Computed values

r2SCAN meta-GGA run on HT-clinoenstatite magnesium metasilicate, Zn atom occupying a Mg lattice site (site 2 of 2), 1 in 8 finished: unit-cell edge length a = 10.08 Å, cell parameter along the b axis = 8.715 Å, c-axis lattice parameter = 5.311 Å, mean distance between the dopant and its 6 nearest neighbours = 2.114 Å, lattice volume change on a per-atom basis = 0.444 %
DFT (PBE) run on L21 FeRu₂Si finished: unit-cell edge length a = 5.903 Å, D_calc = 9.237 g cm⁻³, avg. NN distance rNN = 2.556 Å, shortest interatomic distance = 2.556 Å
PBE+D3(BJ) run on ordered Sb₂S₂.₅Se₀.₅ (space group No. 8) finished: unit-cell edge length a = 18.38 Å, cell parameter along the b axis = 3.903 Å, c-axis lattice parameter = 6.761 Å, D_calc = 5.012 g cm⁻³, avg. NN distance rNN = 2.705 Å, angle between the a and c axes of the conventional cell = 97.14 degrees
DFT (PBEsol) run on chromium titanium hafnium nitride CrTiHfN₃ (space group No. 107) finished: unit-cell edge length a = 3.052 Å, c-axis lattice parameter = 12.81 Å, D_calc = 8.921 g cm⁻³, avg. NN distance rNN = 2.033 Å, shortest interatomic distance = 1.954 Å
DFT (PBEsol) run on yttrium scandium indium nitride Y₂Sc₄InN₇ (space group No. 107), Sn atom occupying a Sc lattice site (site 2 of 4), 25% Sn finished: unit-cell edge length a = 3.301 Å, c-axis lattice parameter = 32.70 Å, mean distance between the dopant and its 6 nearest neighbours = 2.366 Å, lattice volume change on a per-atom basis = 2.836 %
DFT (PBE) run on Al₃Ga₂P₂As₃ (space group No. 44) finished: unit-cell edge length a = 3.993 Å, cell parameter along the b axis = 19.95 Å, c-axis lattice parameter = 5.644 Å, D_calc = 3.745 g cm⁻³, avg. NN distance rNN = 2.420 Å, shortest interatomic distance = 2.395 Å
DFT (PBEsol) run on CdHgSeTe (space group R3m) finished: unit-cell edge length a = 4.465 Å, c-axis lattice parameter = 21.84 Å
DFT (PBE) run on cobalt nickel silicide CoNi₃Si₄ (space group No. 11) finished: unit-cell edge length a = 7.686 Å, cell parameter along the b axis = 3.282 Å, c-axis lattice parameter = 7.709 Å, D_calc = 5.957 g cm⁻³, avg. NN distance rNN = 2.279 Å, angle between the a and c axes of the conventional cell = 95.32 degrees